formula & functional & remark & energy of substitutional Bi above the most favourable Bi configuration there [eV] & energy of the Bi–vacancy pair on the Ir lattice sites above the Bi ground-state configuration there [eV] & relative stability of the Bi interstitial/interstitialcy (energy above the lowest-energy Bi state there) [eV] \\
\hline
Bi diffusion along the Σ5 (210)[001] symmetric tilt grain boundary in fcc Ir & RPBE & the same calculation in r2SCAN missed its lab check & 0.45 & 0.00 & 2.05 \\